## the gas-phase reaction SiH3(NiPr2) + H2O → SiH2(NiPr2)(OH) + H2
r2SCAN-D4//PBE0-D3(BJ) results
remark: not checked against measurements; the barrier from the reactants' complex may be much higher
ΔH^‡ at 298 K for one step, referenced to isolated reactants: 116.7 kJ mol⁻¹

## amorphous InGaZnO4 of low density (5.53 g/cm³), O atom (bonded to 1 In, 1 Ga and 2 Zn; 3.52 Å from the defect) at an O vacancy holding one H (charge -1; as H on metal; the missing O was bonded to 2 In, 1 Ga and 1 Zn; nearest metals Zn at 1.6 Å, In at 2.0 Å, In at 2.7 Å, Ga at 3.3 Å and Zn at 3.4 Å)
r2SCAN meta-GGA results
remark: such values missed their lab check; a learned potential made the glass; metals trap two of the electrons, and in HSE06 such forms are almost never as stable as charge +1; includes a lasting rearrangement of the glass; the sign means little, as η is near 1
¹⁷O quadrupolar coupling constant C_Q: -2.31 MHz
electric-field-gradient (EFG) asymmetry η: 0.96

## antiperovskite La3InN (space group Pm-3m, no. 221), relaxed using the r2SCAN functional
r2SCAN+SOC results
remark: without dispersion, so weakly bound layers or chains may lie too far apart
average Fermi velocity: 4.79 ×10⁵ m/s

## H2S on the bare RuO2(110) surface, coverage 0.85 per nm², reacted: split into SH (on Ru) and H (on O), 1 S-H bond opened
r2SCAN+rVV10 results
remark: this method missed its lab check; the slab's magnetism is unchecked; the slab's magnetism is probably much exaggerated; other products may be lower
reactive adsorption energy from the gas (negative if exothermic): -2.00 eV

## pristine (100) surface of TiN, reaction [C4H7O]* + Mo(NtBu)2(NMe2)2 → NMe2* + [C4H7O]Mo(NtBu)2(NMe2)* (Mo(NtBu)2(NMe2)2 = bis(tert-butylimido)bis(dimethylamido)molybdenum) at a full inhibitor layer of butanal (bound by butanal → C4H7O* + ½ H2; 5.6 per nm²), slab cell with a surface area of 1.78 nm²
r2SCAN+rVV10 results
remark: not checked against measurements; from a constrained structure, not a true saddle
E_TS − E(separated reactants): 5.05 eV

## gas-phase reaction NiI2 + H2 → NiHI + HI
r2SCAN-D4//PBE0-D3(BJ) results
remark: not checked against measurements; the saddle lies below the separated products; oxidative addition wasn't searched
ΔH^‡ at 298 K for one step, referenced to isolated reactants: 134.6 kJ mol⁻¹

## Br adsorbed on clean Ag(100), coverage 6.0 nm⁻², reaction Br(g) → Br(surface), A = 1.33 nm² per surface cell
RPBE//r2SCAN+rVV10 results
remark: r2SCAN+rVV10 missed its lab check
average reaction energy from zero to this coverage: -2.31 eV

## H3O⁺-assisted Ge–O cleavage by aqueous HF in Ge(OH)2F-OSiH3 (a cluster model of oxidized SiGe), associative mechanism, 3 additional explicit waters, preformed etchant complex at 1 mol/L
LC-ωPBE-D3(BJ)/SMD//B3LYP-D4 results
remark: this method missed its lab check; in ωB97M-V/SMD it lies below a neighboring minimum, so is no barrier from that side
free energy of TS1 (Ge–F formation with H transfer) relative to the isolated reactants at 25 °C: 33.5 kJ mol⁻¹
Gibbs free energy change from the isolated reactants to the second transition state (hydrogen transfer) at 25 °C: 19.9 kJ mol⁻¹
G_rel (TS5, H transfer, 25 °C, zero at separated reactants): 21.6 kJ mol⁻¹

## lone Zn atom on a substrate-free pristine hexagonal bilayer SiO2 membrane
HSE06+rVV10 on r2SCAN+rVV10 geometries results
remark: the same calculation in r2SCAN+rVV10 missed its lab check
adsorption energy at the most stable site, relative to the isolated atom (positive = bound): 0.12 eV
transition-state energy relative to the isolated atom, for passage through the sheet: 0.97 eV

## bixbyite In2O3, point defect Fe_In, charge 0, spin 5/2, on the In site with 6 O at a mean 2.19 Å, about C2 symmetry, nucleus: O with 1 Fe at 2.02 Å and 3 In at 2.21 to 2.24 Å, 2.02 Å from the atom with the most spin, mean of 2 alike
HSE06 hybrid DFT results
integrated p spin density inside the atomic PAW sphere: 0.094 electrons

## oxygen vacancy near the a-SiO2/a-InGaZnO4 interface (model 2), 5.4 Å into the amorphous SiO2 from interface 1, total charge 0, reaction: Si-Si + a free H atom → Si• + H-Si, or a bridge of H
HISS results
remark: one path at one site in one model; a doubtful saddle; no saddle lies above both ends; not checked against measurements
energy of the transition state relative to the neutral site alone and a free H atom: 0.18 eV

## pristine aluminum (111) substrate, reacted MoO2Cl2 (split into ClMo (on Al), 2 × O (on Al) and Cl (on Al)), adsorption density 0.91 nm⁻²
r2SCAN on r2SCAN+rVV10 geometries results
remark: other products may be lower
work function (WF) of the surface with the adsorbed species: 4.94 eV

## OH-terminated α-cristobalite SiO2(101) bearing 4.9 single Si–OH groups per square nanometer, N atom (in NH2; bonded to 2 H, and to O of the surface; accepting an H bond from O, donating an H bond to O) of reacted NH (turned into NH2 (with H from the slab, on O)), adsorption density 0.61 nm⁻²
PBEsol ΔSCF on r2SCAN+rVV10 geometries results
remark: its lab check passed, but had no case like this; other products may be lower
BE(N 1s) relative to E_vac of the surface prior to adsorption (single-line experimental calibration): 406.80 eV

## o-HfO2 (Pca2₁, polar), (111) growth plane, +3% biaxial strain
r2SCAN+rVV10 results
remark: not checked against measurements
a lattice parameter: 5.307 angstrom
b-axis lattice parameter: 5.083 angstrom
lattice parameter c: 5.091 angstrom

## Ni/Si-terminated NiSi(111) with one Si atom 2.5 Å below the surface replaced by Cu, c > a > b cell setting
BEEF-vdW on rescaled rev-vdW-DF2 geometries results
remark: the same calculation in rev-vdW-DF2 missed its lab check on pure metals; run without spin, though it may be magnetic
ΔE_sub (Cu from Cu(s), Si to Si(s)): 1.22 eV
segregation energy ΔE_seg referenced to a like site 4.9 Å beneath the surface (negative values favour this site): 0.12 eV

## Mo(CH2CHCH2)Cp adsorbed on Mo(321)
rev-vdW-DF2 results
shortest bond between an Mo atom of the adsorbate and an Mo atom of the surface: 2.58 angstrom
shortest C–Mo bond length between adsorbate and surface: 2.23 angstrom
shortest H–Mo bond length between adsorbate and surface: 2.10 angstrom
max. Mo-C bond length (adsorbate): 2.52 angstrom
longest C-C bond length in the adsorbate: 1.54 angstrom
d(C–H) in the adsorbate: 1.14 angstrom

## a-In-Zn-O (cation ratio In:Zn = 1:3), O atom (bonded to 3 In and 1 Zn at 1.98 to 2.19 Å), pristine structure from quench run 2
LAK on r2SCAN geometries results
remark: such values missed their lab check; a learned potential made the glass
¹⁷O quadrupolar coupling constant C_Q: -1.28 MHz

## hydrolysis of the Si–O bond in Si(OH)3-OZr(OH)3 (zirconium silicate cluster model) by water in aqueous solution, 3 additional explicit water molecules, pure water, associative pathway, not the lowest one found
ωB97M-V/C-PCM//B3LYP-D4 results
remark: this method missed its lab check; the metal has fewer neighbors than in many solids, so may react far more easily than its film; the metal may hold too few waters; forms with a further bridge, which can be much lower, were left out
Gibbs energy of activation at 25 °C taken as the largest increase from the reactants or any preceding minimum: 89.6 kJ mol⁻¹

## GaAs, point defect O_As, defect charge +1, conc. 1E20 cm-3, temp. 300 K, relaxation-time approx., w/o free-carrier scattering
r2SCAN + T-matrix and Boltzmann transport results
remark: this method missed its lab check on dopants that give free carriers; the defect's scattering is probably a little low
frequency up to which the spectral thermal conductivity integrates to 50% of κ_lat: 1.4 THz
Λ_ph at 50% cumulative κ_ph: 120 nm

## Si-Si cleavage reaction between F⁻(aq) and the Si(SiH3)2(OH)-SiH3 cluster model of silicon, 1 further explicit water, etchant at 1 mol/L, associative path
r2SCAN-D4/SMD//B3LYP-D4 results
remark: this method missed its lab check; with so few waters the separated reactants lie too high, so the etchant seems too reactive
Gibbs free energy of the reactant complex relative to the separated reactants at 25 °C: -18.9 kJ mol⁻¹
Gibbs energy of activation Δ‡G for TS1 measured from the isolated reactants (formation of the Si-F bond, 25 °C): 1.7 kJ mol⁻¹
free-energy difference at 25 °C (first intermediate, an adduct, minus separated reactants): -1.2 kJ mol⁻¹
Gibbs free energy of TS2 (Si–Si bond cleavage) relative to the separated reactants at 25 °C: 20.3 kJ mol⁻¹
G_rel of intermediate 2 after bond scission and attachment of a new group to the center (25 °C, reference: separated reactants): 8.9 kJ mol⁻¹
Gibbs free energy of the product complex relative to the separated reactants at 25 °C: -81.0 kJ mol⁻¹

## gas-phase reaction SiH2Br2 + NH3 → SiHBr2(NH2) + H2
r2SCAN-D4//PBE0-D3(BJ) results
reaction enthalpy at 298 K: -59.4 kJ mol⁻¹

## Ta(NtBu)(NEt2)3 adsorbed on bare anatase TiO2(101), adsorbed without dissociation, 0.52/nm²
ωB97M-V//r2SCAN+rVV10 results
remark: not checked against measurements
electronic adsorption energy ΔE_ads, exothermic negative: -1.82 eV

## Ir (space group Fm-3m, no. 225), open step along [11-2] on the (111) surface, unreconstructed monatomic step, vicinal (465) surface, terrace width 13.6 Å, Ir atom with coordination number 6 (cutoff 3.25 Å)
GGA-PBEsol results
outward relaxation perpendicular to the vicinal surface relative to the bulk-terminated position: -0.16 angstrom
average bond length change relative to bulk: -3.3 %
centre of the occupied d band (ε_d − E_F): -2.77 eV

## gas-phase dissociative ionization e⁻ + InMe(dmp) → InMe⁺ + dmp + 2 e⁻, dmp: 3-dimethylaminopropyl
r2SCAN-D4//ωB97X-D3(BJ) results
remark: not checked against measurements
thermodynamic threshold (T = 0 K): 8.75 eV